Simulation summary

perovskite (SrZrO3)_8 cell with 1 H inserted interstitially and Al occupying 1 of the Zr positions, zero-stress geometry in P1, lowest-energy atomic arrangement found, axes chosen so that apc ≤ bpc ≤ cpc | PBEsol (remark: not checked against measurements; the cell is polar, so this may be a frozen ferroelectric's response; includes local shifts around the defects) | polarization estimated from nominal ionic charges: 1.2 μC cm⁻²